DFT results

r2SCAN+D3(BJ) run on C6Cl2N2S4 (P21/c, monoclinic) finished: effective mass of electrons = 1.50 m_0
DFT-r2SCAN run on Cs2SrSnGeTe4 (Cm, monoclinic) finished: effective mass of electrons = 0.35 m_0
rVV10 run on triclinic tetrathiafulvalene (C6H4S4), at 1 GPa (remark: doubtful) finished: effective mass of electrons = 2.72 m_0
SCAN+rVV10 run on Be2Mg3Se2Te3 (R3m, rhombohedral), +2% biaxial strain in the (0001) plane, other dimensions held finished: effective mass of electrons = 0.24 m_0
rev-vdW-DF2 run on ZrPt2Se6 (C2/m, monoclinic), +1.2% biaxial strain in the (001) plane (remark: doubtful: the gap is so narrow that the bands may be inverted) finished: effective mass of electrons = 0.50 m_0
EV93 run on In2Al5P3As4 (R3m, rhombohedral) finished: effective mass of electrons = 0.39 m_0
rev-vdW-DF2 run on C26H10F4S4 (P21/c, monoclinic) finished: effective mass of electrons = 4.74 m_0
vdW-DF3-opt2 run on Ba2BO3Br (P321, trigonal) finished: effective mass of electrons = 0.50 m_0
r2SCAN+D3(BJ)-ATM run on C7H3ClN2O2 (P-1, triclinic), at 3 GPa (remark: doubtful) finished: effective mass of electrons = 5.40 m_0
HISS+SOC run on SnSe (P21/m, monoclinic), -1% uniaxial strain along [100] finished: effective mass of electrons = 0.22 m_0
DFT (LDA) run on TlHBr2 (I4/mcm, tetragonal), +4.5% shear strain between [110] and [001] finished: effective mass of electrons = 0.31 m_0
r2SCAN+rVV10 run on Sb4SSe3Te2 (R3m), -1% biaxial strain in the (0001) plane finished: effective mass of electrons = 0.16 m_0